Calculated properties

According to r2SCAN-L, Ag6CaSb2 (P4/mmm) has a density of electronic states g(E) within roughly 0.2 eV on either side of the Fermi level of 0.328 states/eV per atom.
According to MACE-MPA-0 (machine-learned potential), InCdLiSe3 (Cm) (under biaxial strain of +3% in the (010) plane) has a cell volume per atom of 29 Å3/atom.
At the evGW@r2SCAN level, trirutile lithium hexafluorotitanate (at 3 GPa) shows a theoretical smallest direct gap of 11.27 eV.
According to hybrid DFT (HSE06), AlZnAgSc (F-43m) (remark: without LO-TO splitting) has a top zone-centre optical mode of 238 1/cm.
According to DFT (r2SCAN), Cu3NiCo (Cm) ([001], [010] shear strain component = +5.4%) has a magnetic moment of 0.5 μ_B/atom.
According to hybrid DFT (HSE06), Sc2Te3 (scandium(III) telluride) (Fddd) (at 0.5 GPa) has a theoretical Eg of 0.6 eV.
According to GAM, Hg2Zn2SSe3 (P3m1) has a cell volume per atom of 28 Å3/atom.
At the mBJ level, YbKO2 (R-3m) (remark: 4f levels left out) shows a theoretical Eg of 6.3 eV.
At the PET-OMat-S (machine-learned potential) level, Cd2Cu2Mg3P4 (P-3m1) shows a formation energy per atom of -0.3 eV/atom.
According to BEEF-vdW, NiCo2Ti3Si3 (P3m1) has a formation energy per atom of -0.4 eV/atom.
At the DFT (PBEsol) level, VInSbF6 (P3) (spins 120° spiral) shows a magnetic moment of 0.0 μ_B/atom.
At the r2SCAN-L level, Li2MgGeS4 (I-42m) shows an electron band mass of 0.64 mₑ.
According to BEEF-vdW, Mg4PdHg2 (R-3m) has a lowest zone-center optical phonon frequency (negative if imaginary) of 41.72 1/cm.
At the optB88-vdW level, Bi3InAu2 (P4/mmm) (remark: doubtful) shows a density of electronic states g(E) within roughly 0.2 eV on either side of the Fermi level of 0.498 states/eV per atom.
At the hybrid DFT (HSE06) level, GaRhLi2 (F-43m) (under biaxial strain of -2.4% in the (001) plane) shows a theoretical Eg of 0.0 eV.
At the DFT (PBEsol) level, Ir2SrSiGe (I4mm) shows a bulk elastic modulus of 118 GPa.
At the DFT (r2SCAN) level, Pb2CN2Cl2 (C2/m) shows a reciprocal of the direction-averaged inverse hole effective mass of 0.650 mₑ, a Voigt–Reuss–Hill shear modulus of 15.04 GPa, an isotropic Young's modulus in the Voigt–Reuss–Hill (VRH) scheme of 40.08 GPa, a νH of 0.332 and a vL (polycrystal) of 3.213 km/s.
According to DFT (PBEsol), Ga6Sr4O12S (I-43m) has an absorption edge at α = 10 μm⁻¹ of 4.159 eV, an optical reflectance for 589 nm light of 9.303 %, an index of refraction n for 589 nm light of 1.878, an optical extinction coefficient at a wavelength of 589 nm of 0.000, an index of refraction n for 193 nm light of 1.707 and an optical extinction coefficient at a wavelength of 193 nm of 0.564.
At the MACE-MPA-0 (machine-learned potential) level, Sn4CuZnZrHf (Pmm2) (remark: without LO-TO splitting) shows a top zone-centre optical mode of 183 1/cm.
According to DFT (r2SCAN), InBiTe3 (R3m) has a formation energy per atom of 0.0 eV/atom.
According to hybrid DFT (HSE06), InKBr3 (R-3) (with the lattice vectors of KInCl3) has a theoretical smallest direct gap of 1.919 eV.
At the DFT (LDA) level, ReSn3S6Se2 (Pm) shows a density of electronic states g(E) within roughly 0.4 eV on either side of the Fermi level of 0.337 states/eV per atom, a spin polarization near EF of 2.05 % and a highest spin magnetic moment among all atomic sites of 0.360 μB.
At the r2SCAN0 level, Cd3Mg3S4Se2 (P3m1) (with the lattice vectors of Mg3Zn3S4Se2) shows a theoretical Eg of 3.7 eV.
At the DFT (r2SCAN) level, AlNi4Ca4 (C2/m) (under biaxial strain of +0.75% in the (010) plane) shows a cell parameter a of 10.67 angstrom, a b lattice parameter of 4.084 angstrom, a c-axis lattice parameter of 8.962 angstrom, a volumetric mass density of 3.778 g cm⁻³, an average nearest-neighbor distance ⟨dNN⟩ of 2.592 angstrom and a shortest Ni nearest-neighbour distance of 2.316 angstrom.